crystal; symmetry; system; theory; result
Li3Cd2InS4 (lithium cadmium indium sulfide); #164; -; DFT-HSE06; theoretical band gap 2.0 eV
Hf6SbTe; #5; -; r2SCAN, from the Fermi surface; average plasma frequency 1.77 eV
KIrS2 (potassium iridium sulfide); #166; temperature: 300; Boltzmann equation in PET-MAD, on a structure that the potential relaxed and DFT didn't; "average phonon thermal conductivity at 300 K from Boltzmann transport with an ML potential 14.81 W m⁻¹ K⁻¹; largest principal value of the lattice thermal conductivity tensor at 300 K (machine learning interatomic potential, phonon BTE) 20.59 W m⁻¹ K⁻¹; LTC in the most thermally resistive direction at 300 K from the phonon Boltzmann equation with MLIP force constants 3.25 W m⁻¹ K⁻¹; lattice thermal conductivity anisotropy ratio κ_max/κ_min at 300 K (BTE, machine-learned potential) 6.34; orientation-averaged phonon thermal conductivity at 300 K excluding phonon-isotope scattering (BTE with MLIP force constants) 15.04 W m⁻¹ K⁻¹; MLIP-BTE average phonon linewidth normalized by frequency at 300 K 0.9 %"
RbCuH2 (rubidium copper hydride); #15; temperature: 600, doping: 21; r2SCAN with spin-orbit coupling; "inertial (conductivity) effective mass at 10²¹ electrons/cm³ and 600 K 0.53 m_0; doping-optimized n-type power factor at 600 K for a 10 fs scattering time 16.5 μW/(cm K²); best-axis power factor S²σ at optimal electron doping at 600 K for a relaxation time of 10 fs 25.8 μW/(cm K²); hole transport effective mass at 600 K and a carrier density of 10²¹ cm⁻³ 1.75 m_0; p-type power factor maximised over carrier concentration at 600 K for a 10 fs scattering time 44.7 μW/(cm K²); maximum p-type power factor along the best axis at 600 K (τ = 10 fs) 126.8 μW/(cm K²)"